Computed values

With PET-OMat-S (machine-learned potential), we obtain for an AuAsTe(1 0 0) slab (space group C2/m) (film thickness 22.9 Å) an E_surf of 0.43 J/m².
With HSE06+D3, we obtain for a sheet of WMo2S4Te2 (space group Cm) (2 layers) a cleaving energy of 0.37 J/m².
With HISS, we obtain for the point defect Lu_Hf in Hf2Ge (space group I4/mcm) (1-in-16 replacement) a mean density of states in a window of roughly ±0.4 eV centred on EF of 0.322 states/eV per atom.
With DFT-PBEsol, we obtain for a VW2Cr3(1 1 0) slab (space group P4/mmm) (film thickness 6.3 Å) an E_surf of 3.56 J/m².
Calculations on the point defect Ru_V in lanthanum vanadate (LaVO4) (space group P21/c) (1-in-4 replacement) with DFT-HSE06 yield a lattice constant a of 6.763 angstrom, a lattice constant b of 7.319 angstrom, a length of lattice vector c of 8.301 angstrom, a ⟨dNN⟩ (dopant site, 4-fold coordination) of 1.817 angstrom and a ΔV_atom/V_atom of 1.112 %.
With DFT-PBEsol, we obtain for VNiGa (space group I4mm) a frequency of the lowest Γ-point optical mode (negative values denote imaginary frequencies) of 184.5 cm-1.
Calculations on an Y3Ag2In(1 0 1) slab (space group P4/mmm) (film thickness 6.8 Å) with DFT-HSE06 (remark: doubtful: it includes the strain energy of another functional's geometry) yield an E_surf of 1.15 J/m².
Calculations on the (100) surface of CaAu2GaAl (space group P4/nmm) (4.3 Å film) with DFT-r2SCAN yield an average distance from each atom to its closest neighbor of 2.604 angstrom, a vertical distance between the film's topmost and bottommost nuclei of 2.886 angstrom and a closest atom–atom distance of 2.482 angstrom.